First-principles data

K2MoOCl5 (I4mm), -1% uniaxial strain along [100] / DFT (PBEsol) / magnetization M 0.11 μB/atom